Computed values

Crystal; Space group; Theory; Remark; E_f [eV/atom]
Te4O4SeS3; Cm; r2SCAN+D3(BJ); -; -0.51
AuFe4Zr; F-43m; r2SCAN+rVV10; doubtful: it includes the strain energy of another functional's geometry; -0.16
Ba2Sc2O5; C2/m; r2SCAN+D3(BJ); doubtful: it includes the strain energy of another functional's geometry; -3.43
Hg3PClI2; Pm; SCAN+rVV10; -; -0.40
CdHg3Se2STe; Cm; r2SCAN+SOC; -; -0.36
Al4CuTi5; P4/mmm; PBEsol; -; -0.35
Mg2SCl2; R-3m; r2SCAN+D4; -; -2.03
CuPtBa2N; P4/mmm; HSE06; doubtful: it includes the strain energy of another functional's geometry; -0.39
Sn2MgSe2Te; P3m1; BEEF-vdW; -; -0.59
AlCu4; Cmmm; r2SCAN; -; 0.12
GePdNi2Si2; P4mm; SCAN; -; -0.29
Al3AgFeMn; I4/mmm; PET-OMat-S (machine-learned potential); -; -0.22
ordered HgS0.25Se0.25Te0.5; P3m1; PET-OMAD-S (machine-learned potential); -; -0.14
AgBaC2; P4/mmm; HSE06; doubtful: it includes the strain energy of another functional's geometry; 1.82
I4BrF3; Imm2; TPSS; doubtful: it includes the strain energy of another functional's geometry; -0.63
CdZnCuTi; Pmmm; HSE06; -; 0.04
K2ZnSiTe4; I-42m; PET-OMat-S+D3(BJ) (machine-learned potential); -; -0.60
Zn5CdTe6; P31m; rMS-RPBEl; -; -0.43
zinc monoarsenide (ZnAs); P-1; PET-OMat-S (machine-learned potential); -; -0.12
Sc2Rh4ZnGa; P4/mmm; HSE06; doubtful: it includes the strain energy of another functional's geometry; -1.13
Cd2Zn3S4Te; R3m; r2SCAN+D4; -; -0.80
ordered LaIn0.75Ga0.25; R-3m; PBEsol; -; -0.53
VAlSr2O6; Fm-3m; PBEsol; -; -2.94
Zr2Ti3WC6; P4/mmm; r2SCAN+SOC; -; -0.80
As2S2Se; R-3m; r2SCAN+D3(BJ); -; -0.09
ordered Mg0.5Hg0.5SiP2; I-4; r2SCAN; -; -0.32
AlRh2W; P4/mmm; r2SCAN; -; -0.65
Mg2La2Ag3AuIn2; C2; BLYP; doubtful: it includes the strain energy of another functional's geometry; -0.39
Au3Hf; I4/mmm; r2SCAN; -; -0.45
InCdRbBr6; P312; optPBE-vdW; -; -1.33
WZn2MgN4; I-42m; PET-OMat-S (machine-learned potential); -; -0.52
Ge2Zn3O5; Cm; HSE06; -; -1.24